Simulation summary

Calculations on Al₃Sb₂As (space group No. 63) (+2.4% uniaxial strain along [001], other dimensions held) with DFT-HSE06 yield a density of states within about 0.4 eV of the Fermi level of 0.278 states/eV per atom.

Calculations on Zr2ScRu3 (space group Immm) with MACE-MPA-0 (machine-learned potential) yield a formation energy of -0.45 eV per atom.

Calculations on IrRu₅ intermetallic (space group No. 65) (at 3 GPa) with DFT-r2SCAN yield a longest distance from Ru to its first shell of neighbours of 2.686 Å and a change in volume of -0.855 %.

Calculations on CdZnSnO₄ (cadmium zinc tin oxide) (space group No. 51) with HSE06@PBE yield a calculated band gap of 2.11 eV.

With GW (G0W0@PBEsol), we obtain for Sr2OTe (space group P4/nmm) (at 6 GPa) a calculated smallest direct gap of 2.853 eV and a median energy of the optical transitions of 7.125 eV.

With evGW0@PBEsol, we obtain for CAl₄Cl₆O (space group No. 160) (at 1 GPa) a calculated band gap of 4.40 eV.

Calculations on SnWSe₄ (tin tungsten selenide) (space group No. 10) with r2SCAN+rVV10 yield a volume of 24.1 Å³ per atom.

Calculations on SrCd2As2 (space group P-3m1) with DFT (LDA) yield a bulk modulus of 60 GPa.

With r2SCAN+D3(BJ), we obtain for ordered Hf₀.₅Ti₀.₅SnSe₄ (space group No. 2) a volume of 25.5 Å³ per atom.

Calculations on AlIn₅As₆ (aluminum indium arsenide) (space group No. 157) with DFT-r2SCAN yield a volume of 27.4 Å³ per atom.

With DFT-r2SCAN, we obtain for ordered Fe₃Sn₀.₅Si₀.₅ (space group No. 123) (+2.4% uniaxial strain along [110]) a density of states within about 0.2 eV of the Fermi level of 0.715 states/eV per atom, a spin polarisation near the Fermi level of -48.23 % and a largest spin moment on one atom of 2.733 μB.

Calculations on Ti₃TaAl₂C₂ (titanium tantalum aluminum carbide) (space group No. 164) with PET-MAD-S 1.6 (machine-learned potential) (remark: without LO-TO splitting) yield a highest zone-center phonon frequency of 628 cm⁻¹.

With DFT-r2SCAN, we obtain for SrHSeBr (space group No. 186) an elastic constant C13 of 17.22 GPa, an elastic constant C33 of 20.06 GPa, an elastic constant C44 of 12.52 GPa and a Poisson's ratio (Hill average) of 0.401.

With DFT-HSE06, we obtain for Tl2LiMnH6 (space group P-3m1) a largest spin moment on one atom of 1.740 μB.

Calculations on RbIn2TiCl6 (space group R3) (+1.5% biaxial strain in the (0001) plane) with AM05 yield a calculated band gap of 0.00 eV.

Calculations on Mn4VFeTi2N2 (space group I4/mmm) with PET-OMat-S (machine-learned potential) (remark: without LO-TO splitting) yield a highest zone-center phonon frequency of 676 cm⁻¹.

Calculations on CoPt₃Ni₂Ti₃ intermetallic (space group No. 44) with DFT-r2SCAN yield a density of 11.39 g/cm³, a mean distance to the nearest neighbour of 2.459 Å, a lattice constant a of 2.793 Å, a lattice constant b of 4.468 Å, a lattice constant c of 21.14 Å and a mean distance from the Ti site to its 11 nearest neighbours of 2.694 Å.

With RPA@PBEsol, we obtain for TaRu₄Ge₃ (tantalum ruthenium germanide) (space group No. 139) (remark: doubtful: it includes the strain energy of another functional's geometry) a formation energy of -0.30 eV per atom.

Calculations on ordered Sr₂Mg₀.₅Zn₀.₅Sb₂ (space group No. 8) with DFT-HSE06 yield a calculated smallest direct gap of 1.315 eV.

With rev-vdW-DF2, we obtain for ordered In₀.₅Ga₀.₅Se (space group No. 156) a calculated band gap of 0.21 eV.

Calculations on ScMnPt₂ intermetallic (space group No. 123) with TM yield a calculated band gap of 0.00 eV.

With DFT-PBEsol, we obtain for CaCuBi intermetallic (space group No. 216) (remark: without LO-TO splitting) a highest zone-center phonon frequency of 193 cm⁻¹.

Calculations on Pb₅SnSe₆ (lead tin selenide) (space group No. 164) with optB86b-vdW (remark: doubtful: it includes the strain energy of another functional's geometry) yield a formation energy of -0.57 eV per atom.

With r2SCAN+rVV10, we obtain for C₁₀H₁₄FeN₄O₁₂ (space group No. 2) (at 8 GPa) a lowest optical phonon at the zone centre (negative if imaginary) of 75.92 cm⁻¹.